First-principles data

With r2SCAN, we obtain for the Co-N pair (Co on Al's site and interstitial N) in Al (Fm-3m) (108-site supercell, 4.30 Å apart, sharing 1 host neighbour, N beside 4 Al) a change in the relaxation volume on pairing of 1.3 Å³, a largest displacement of a host atom of 0.20 Å, a Bader charge of Co of -1.23 e, a shortest Co-Al distance of 2.64 Å, a displacement of Co off the lattice site of 0.02 Å and a Bader charge of N of -2.46 e. With r2SCAN, we obtain for the C-O interstitial pair in cubic W (Im-3m, #229) (108-site supercell, C–O distance 2.51 Å, 2 shared host neighbors, C coordinated by 6 W and O by 4 W) a change in the relaxation volume on pairing of -0.2 Å³, a largest displacement of a host atom of 0.35 Å, a Bader charge of C of -1.60 e, a shortest C-W distance of 1.94 Å, a Bader charge of O of -1.27 e and a shortest O-W distance of 1.95 Å. Calculations on the O_i–P_Mo defect pair in cubic Mo (Im-3m, #229) (pair at 1.81 Å in a cell of 108 lattice sites, no bridging host atoms, 5 Mo in the first shell of O) with r2SCAN yield a change in the relaxation volume on pairing of -1.7 Å³, a largest displacement of a host atom of 0.14 Å, a Bader charge of O of -1.38 e, a shortest O-Mo distance of 2.12 Å, a Bader charge of P of -0.33 e and a shortest P-Mo distance of 2.42 Å. Calculations on the Co_Cu-N_i pair in cubic Cu (Fm-3m, #225) (supercell of 108 sites, pair distance 4.03 Å, 1 shared host neighbour, N with 6 neighbouring Cu) with r2SCAN yield a change in the relaxation volume on pairing of -0.2 Å³, a largest displacement of a host atom of 0.13 Å, a Bader charge of Co of 0.20 e, a shortest Co-Cu distance of 2.47 Å, a displacement of Co off the lattice site of 0.03 Å and a Bader charge of N of -1.20 e. With r2SCAN, we obtain for the B-N interstitial pair in hexagonal Ru (P6_3/mmc, #194) (96-site supercell, B–N distance 2.49 Å, 3 shared host neighbors, B coordinated by 6 Ru and N by 6 Ru) a change in the relaxation volume on pairing of 0.0 Å³, a largest displacement of a host atom of 0.18 Å, a Bader charge of B of -0.01 e, a shortest B-Ru distance of 2.00 Å, a Bader charge of N of -1.05 e and a shortest N-Ru distance of 1.93 Å. Calculations on the Mn_Cu-H_i pair in tetragonal Al2Cu (I4/mcm, #140) (θ-phase, 96 lattice sites per supercell, pair distance 4.38 Å, sharing no host neighbours, H sitting next to 2 Al atoms) with r2SCAN yield a change in the relaxation volume on pairing of -0.6 Å³, a largest displacement of a host atom of 0.27 Å, a Bader charge of Mn of -1.85 e, a shortest Mn-Cu distance of 2.42 Å, a displacement of Mn off the lattice site of 0.01 Å and a Bader charge of H of -0.92 e. Calculations on the C_Ni–O_Ni defect pair, with both C and O off-center, in orthorhombic NiSi (Pnma, #62) (MnP-type, 96 sites, relaxed pair distance 2.78 Å, unrelaxed site spacing 2.65 Å, sharing no host nearest neighbours, C neighbours 4 Si + 1 Ni, O neighbours 3 Si) with r2SCAN yield a change in the relaxation volume on pairing of -1.7 Å³, a largest displacement of a host atom of 0.69 Å, a Bader charge of C of -2.49 e, a shortest C-Si distance of 1.90 Å, a displacement of C off the lattice site of 0.84 Å and a Bader charge of O of -1.72 e.